{"compound": "non-crystalline As₁₀Ge₁₇Te₇₃", "method": "r²SCAN with HSE06's shift", "remark": "a learned potential made the glass", "refractive index at 1550 nm": 4.415}
{"compound": "non-crystalline As₁₂Ge₁₁Se₇₇", "method": "r²SCAN with HSE06's shift", "remark": "a learned potential made the glass", "refractive index at 1550 nm": 2.655}
{"compound": "non-crystalline Ge₂₄S₄₆Te₃₀", "method": "r²SCAN with HSE06's shift", "remark": "a learned potential made the glass", "refractive index at 1550 nm": 2.639}
{"compound": "amorphous Ge25Sb20In16Se39", "method": "r²SCAN with HSE06's shift", "remark": "a learned potential made the glass", "refractive index at 1550 nm": 4.313}
{"compound": "non-crystalline Ge₂₄Se₅₀Te₂₆", "method": "r²SCAN with HSE06's shift", "remark": "a learned potential made the glass", "refractive index at 1550 nm": 2.802}
{"compound": "amorphous Ge23Sb11S66", "method": "r²SCAN with HSE06's shift", "remark": "a learned potential made the glass", "refractive index at 1550 nm": 2.196}
{"compound": "non-crystalline As₂₁Ge₄₂Te₃₇", "method": "r²SCAN with HSE06's shift", "remark": "a learned potential made the glass", "refractive index at 1550 nm": 4.562}
{"compound": "non-crystalline Ge₂₃Sb₁₈Se₅₉", "method": "r²SCAN with HSE06's shift", "remark": "a learned potential made the glass", "refractive index at 1550 nm": 3.090}